Relaxed structures from a DFT study of the aqueous cleavage of the Ge-Si bond of GeH3-SiH3 (a cluster model of SiGe) by F⁻ with NH4⁺; 3 further explicit waters, its parts already together

They can include metastable forms and fragments. Learned potentials proposed many of the starting structures.

The reactants' complex (1 F, 1 Ge, 16 H, 1 N, 3 O and 1 Si atoms, singlet), relaxed in B3LYP-D4 in a continuum of water:
23
pbc="F F F"
Ge -2.501 -0.027 0.782
Si -1.804 -1.541 -0.929
F 2.406 -0.268 0.913
N 2.09 0.245 -1.622
O 0.899 1.77 1.501
O 0.141 2.256 -1.089
O 0.813 -2.161 1.759
H -2.508 1.425 0.262
H -1.568 -0.093 2.009
H -3.929 -0.374 1.251
H -2.708 -1.417 -2.103
H -0.418 -1.25 -1.372
H -1.865 -2.941 -0.437
H 2.941 0.616 -2.055
H 1.769 -0.568 -2.157
H 1.346 0.978 -1.617
H 2.277 -0.029 -0.605
H 1.485 0.978 1.333
H 0.147 1.42 2.001
H 0.333 2.134 -0.124
H -0.783 1.98 -1.192
H 1.418 -1.44 1.435
H 0.018 -1.693 2.056

The products' complex (1 F, 1 Ge, 16 H, 1 N, 3 O and 1 Si atoms, singlet), relaxed in B3LYP-D4 in a continuum of water:
23
pbc="F F F"
Ge 2.011 0.729 -0.921
Si -2.062 1.028 1.851
F 2.885 -0.357 0.759
N 0.902 -1.916 1.417
O 1.095 1.691 -2.332
O -1.097 -1.565 -0.565
O -1.347 0.614 -2.219
H 1.871 -0.674 -1.527
H 3.378 1.418 -1.021
H 1.012 1.204 0.136
H -2.589 1.965 2.875
H -0.723 0.55 2.27
H -2.986 -0.125 1.723
H 0.154 -1.761 0.703
H 0.536 -1.679 2.345
H 1.176 -2.903 1.413
H 1.747 -1.299 1.192
H 1.517 1.543 -3.192
H -0.45 1.051 -2.307
H -1.995 -1.747 -0.252
H -1.182 -0.764 -1.143
H -1.895 1.265 -1.754
H -1.96 1.731 0.549

An intermediate (1 F, 1 Ge, 16 H, 1 N, 3 O and 1 Si atoms, singlet), relaxed in B3LYP-D4 in a continuum of water:
23
pbc="F F F"
Ge -1.047 -1.174 -1.502
Si -2.402 -1.081 1.763
F 0.074 -0.853 -2.945
N 2.34 -0.322 0.462
O 1.891 1.025 -1.967
O 0.216 0.954 1.804
O 0.263 2.628 -0.406
H -0.058 -1.812 -0.529
H -2.072 -2.107 -2.147
H -1.504 0.25 -1.198
H -2.51 -2.465 2.4
H -2.482 -1.597 0.308
H -3.883 -0.722 1.857
H 2.185 -1.332 0.38
H 3.264 -0.154 0.873
H 1.595 0.098 1.067
H 2.278 0.123 -0.488
H 1.275 1.647 -1.508
H 1.306 0.404 -2.445
H 0.332 1.355 2.68
H -0.599 0.361 1.886
H -0.639 2.706 -0.75
H 0.177 2.069 0.403

An intermediate (1 F, 1 Ge, 16 H, 1 N, 3 O and 1 Si atoms, singlet), relaxed in B3LYP-D4 in a continuum of water:
23
pbc="F F F"
Ge 0.298 -0.246 -2.171
Si 1.61 0.977 2.042
F 0.731 -2.085 -2.041
N 0.097 -2.344 0.717
O -0.374 2.04 -2.129
O -2.219 -0.751 0.74
O -1.175 1.809 0.46
H -1.216 -0.435 -2.16
H 0.973 0.066 -3.506
H 1.013 0.153 -0.883
H 1.836 -0.542 2.055
H 2.041 1.21 3.489
H 2.949 1.328 1.396
H -0.803 -1.8 0.732
H 0.813 -1.802 1.229
H -0.029 -3.257 1.165
H 0.403 -2.468 -0.267
H 0.39 2.636 -2.187
H -0.691 2.113 -1.19
H -1.912 0.181 0.62
H -2.76 -0.938 -0.042
H -1.643 2.514 0.935
H -0.33 1.641 0.998
